Simulation summary

[r2SCAN+rVV10] tetragonal Na3PS4: calculated density = 2.29 g cm⁻³, energy above the convex hull of competing phases = -50 meV atom⁻¹, cohesive energy (E_coh) = 3.47 eV atom⁻¹; vs experimental value: Na3PS4 (cubic, I-43m): density 2.2 g/cm³ (approximate value)
[r2SCANh] orthorhombic Li2MnH4 (space group #65): calculated E_gap = 1.8 eV
[r2SCAN] orthorhombic YFe6Ga6 (space group #71): shear modulus = 71 GPa, modulus of elasticity = 180 GPa
[r2SCAN] W3Mo (space group Fm-3m): volume = 16 A^3/atom
[BEEF-vdW] monoclinic SrMgF4 (space group #15), compare: mixture: formation energy calculated with the BEEF-vdW functional = -3.857 eV atom⁻¹, BEEF-vdW ensemble spread in E_form = 0.286 eV atom⁻¹, spread in the energy relative to the mixture of competing phases = 6 meV atom⁻¹, fraction of the ensemble in which it is lower in energy than the mixture of competing phases = 0.00 %
[the RPA on formation and cohesion (on r2SCAN's orbitals)] ZrNb3C4 (space group R-3m): RPA cohesive energy = 7.67 eV atom⁻¹
[r2SCAN] tetragonal Ti5S4(210) surface (space group #87): workfunction = 3.4 eV
[r2SCAN] trigonal Ca2H3Cl (space group #164): ΔHf = -1.2 eV atom⁻¹
[HSE06] MgZrO3 (space group R-3): total magnetic moment per atom = 0.0 Bohr magnetons per atom
[r2SCAN] Nb4Fe4Si7 (space group I4/mmm): calculated density = 6.63 g cm⁻³, energy above the convex hull of competing phases = -25 meV atom⁻¹, cohesive energy (E_coh) = 5.67 eV atom⁻¹, N(EF) = 0.50 per eV per atom
[r2SCAN+U] triclinic Li6Cu9(PO4)8 (space group #2) (remark: the magnetic order is undecided): maximum atomic magnetic moment μ_max = 0.74 μB, Js = 0.02 T, E(lowest non-FM order) − E(FM) = -4 meV per magnetic atom
[r2SCAN] NaYMgWO6 (space group P21): ΔHf = -2.9 eV atom⁻¹
[r2SCAN] NiRh4Si2 (space group R-3m), (0001) surface: workfunction = 4.4 eV
[r2SCAN] alpha-Rh2As(100) surface: workfunction = 4.8 eV
[r2SCAN+U] LiVOF3 (space group P21): calculated density = 3.12 g cm⁻³, energy above the convex hull of competing phases = 12 meV atom⁻¹
[PBEsol+DMFT at 600 K, paramagnetic] orthorhombic SmNiO3 (space group #62) (remark: 4f moments left out; 4f levels left out): DFT+DMFT mass enhancement factor = 2.83, DMFT-calculated electronic heat capacity coefficient per f.u. = 13.3 mJ/(mol K²), largest single-axis instantaneous local moment from dynamical mean-field theory = 1.38 μB, largest long-lived local moment of the paramagnet along a single axis from dynamical mean-field theory = 0.64 μB, charge gap of the paramagnetic DMFT solution = 0.0 eV